Calculations on a C atom (in C8H20N2Si; bonded to 3 H and C; 4.0 Å above the adsorbate-free surface's top heavy atom; one of 2 alike) of reacted SiH2(NEt2)2 (split into C8H21N2Si (on Mo) and H (on Mo)) on clean Mo(110) surface (0.65 nm⁻² coverage) with r2SCAN on r2SCAN+rVV10 geometries (remark: other products may be lower) yield a net Bader charge of the carbon atom in the ground state of 0.00 e, a QTAIM charge of C in the presence of the core hole, including the hole's charge of -1.11 e, an increase in the adsorbate's Bader electron population with the core hole (an overestimate of the charge transfer) of 0.41 and a full span of initial-state C 1s XPS shifts within the set of like atoms (highest − lowest) of 0.32 eV.
With r2SCAN on r2SCAN+rVV10 geometries, we obtain for a C atom (bonded to 3 H and N; C-N 1.45 Å; one of 8 alike) of intact adsorbed Ta(NMe2)5 on clean (0001) face of Al₂O₃ in the alpha phase (0.73 nm⁻² coverage) (remark: partly dissociated, with a bond stretched by over 18%; at best metastable, as a reacted form is lower) a net Bader charge of the carbon atom in the ground state of 0.31 e, a QTAIM charge of C in the presence of the core hole, including the hole's charge of -0.80 e, an increase in the adsorbate's Bader electron population with the core hole (an overestimate of the charge transfer) of 0.10 and a full span of initial-state C 1s XPS shifts within the set of like atoms (highest − lowest) of 0.42 eV.
With r2SCAN on r2SCAN+rVV10 geometries, we obtain for a C atom (in CF2; bonded to 2 F, and to F and Si of the surface) of reacted CF2 (turned into CF3 (with F from the slab, on Si)) on F-terminated α-cristobalite SiO₂(101) (4.9 F/nm²) (0.61 nm⁻² coverage) (remark: other products may be lower) a net Bader charge of the carbon atom in the ground state of 1.25 e, a QTAIM charge of C in the presence of the core hole, including the hole's charge of 0.69 e and an increase in the adsorbate's Bader electron population with the core hole (an overestimate of the charge transfer) of 0.64.
Calculations on the (Ga_Si–F_C) defect complex in 4H-silicon carbide (P6₃mc, no. 186) (4H polytype, charge +2, on the Si site with 4 C at 1.89 to 1.90 Å and the C site with 4 Si at 1.89 Å, atom: C with 3 Si at 1.85 to 1.88 Å and 1 Ga at 1.93 Å, 1.9 Å from the defect) with r²SCAN yield a net Bader charge on C in the ground state of -2.49 e and a defect-induced change in the Bader charge on carbon of 0.28 e.
With r2SCAN on r2SCAN+rVV10 geometries, we obtain for a C atom (bonded to 3 H and N; C-N 1.44 Å; one of 4 alike) of intact adsorbed Sn(NMe2)4 on bare W(110) (coverage 0.88 per nm²) (remark: at best metastable, as a reacted form is lower) a net Bader charge of the carbon atom in the ground state of 0.36 e, a QTAIM charge of C in the presence of the core hole, including the hole's charge of -0.76 e and an increase in the adsorbate's Bader electron population with the core hole (an overestimate of the charge transfer) of 0.53.
With r2SCAN on r2SCAN+rVV10 geometries, we obtain for a surface C atom (bonded to 3 C, and to Cl of the adsorbate; 0.1 Å above the adsorbate-free surface's top heavy atom) beside reacted SiCl4 (split into Cl3Si (on C) and Cl (on C)) on clean diamond(100) in the symmetric-dimer (2×1) structure (0.99 nm⁻² coverage) (remark: other products may be lower) a net Bader charge of the carbon atom in the ground state of 0.14 e and a QTAIM charge of C in the presence of the core hole, including the hole's charge of -0.73 e.
Calculations on a C atom (bonded to 3 H and N; one of 2 alike) of intact adsorbed (3-dimethylaminopropyl)dimethylindium on amorphous InGaZnO₄ with a surface OH density of 6.9 nm⁻² (0.86 nm⁻² coverage) with r2SCAN on r2SCAN+rVV10 geometries (remark: one small patch, and a learned potential made the glass; the surface is metastable, as it has a lower form; partly dissociated, with a bond stretched by over 18%; a bond of the surface opens) yield a net Bader charge of the carbon atom in the ground state of 0.31 e, a QTAIM charge of C in the presence of the core hole, including the hole's charge of -0.83 e, an increase in the adsorbate's Bader electron population with the core hole (an overestimate of the charge transfer) of 0.11 and a full span of initial-state C 1s XPS shifts within the set of like atoms (highest − lowest) of 0.22 eV.
Calculations on a C atom (bonded to 3 H and C; one of 2 alike) of intact adsorbed SiH3(NEt2) on Ru(0001), with a quarter layer of O in hcp hollows (2×2) (coverage 0.99 per nm²) with r2SCAN on r2SCAN+rVV10 geometries (remark: at best metastable, as a reacted form is lower) yield a net Bader charge of the carbon atom in the ground state of 0.00 e and a full span of initial-state C 1s XPS shifts within the set of like atoms (highest − lowest) of 0.07 eV.
With r2SCAN on r2SCAN+rVV10 geometries, we obtain for a C atom (bonded to 2 H, O and C; one of 4 alike) of intact adsorbed Si(OEt)4 on clean Al(111) surface (0.91 nm⁻² coverage) a net Bader charge of the carbon atom in the ground state of 0.50 e and a full span of initial-state C 1s XPS shifts within the set of like atoms (highest − lowest) of 0.27 eV.
Calculations on a C atom (in C4H10AlO; bonded to H, O and 2 C) of the adsorbed product of the step Ge-H* + AlMe2(OiPr) → Ge-AlMe(OiPr)* + CH4 on germanium (100) surface in the 2×1 reconstruction with one hydrogen atom bonded to each dimer atom (0.78 nm⁻² coverage) with r2SCAN on r2SCAN+rVV10 geometries (remark: the product may have lower forms) yield a net Bader charge of the carbon atom in the ground state of 0.55 e, a QTAIM charge of C in the presence of the core hole, including the hole's charge of -0.55 e and an increase in the adsorbate's Bader electron population with the core hole (an overestimate of the charge transfer) of 0.15.
With r2SCAN on r2SCAN+rVV10 geometries, we obtain for a C atom (in C8H20N2Si; bonded to 2 H, N and C; one of 4 alike) of reacted SiH2(NEt2)2 (split into C8H20N2Si (on Ir) and 2 × H (on Ir)) on clean Ir(111) surface (0.63 nm⁻² coverage) (remark: other products may be lower; a charge-transfer final state, so the main line may lie higher) a QTAIM charge of C in the presence of the core hole, including the hole's charge of -0.73 e and an increase in the adsorbate's Bader electron population with the core hole (an overestimate of the charge transfer) of 0.51.
With r2SCAN on r2SCAN+rVV10 geometries, we obtain for a C atom (bonded to 3 F and C; C-F 1.33 to 1.37 Å, C-C 1.53 Å) of intact adsorbed hexafluoroacetylacetone (enol) on clean (100) surface of MgO (0.71 nm⁻² coverage) (remark: at best metastable, as a reacted form is lower; a bond of the surface opens; less sure, as electrons probably drifted into a level that the hole pulls down) a QTAIM charge of C in the presence of the core hole, including the hole's charge of 0.86 e and an increase in the adsorbate's Bader electron population with the core hole (an overestimate of the charge transfer) of 0.14.